Calculated properties

1. Ca3Cu2Zn2As4 (P-3m1, No. 164), T = 300 K: DFT-r2SCAN lattice thermal conductivity κ_L of an individual 100 nm crystallite along the a axis 3.5 W/mK, phonon thermal conductivity in the b direction inside one 100 nm grain 3.5 W/mK, lattice contribution to the thermal conductivity along c within one grain of size 100 nm 1.2 W/mK
2. SrTaF7 (P21/m): DFT-r2SCAN (remark: without LO-TO splitting) highest phonon wavenumber at q = 0 (without LO–TO splitting) 661 cm-1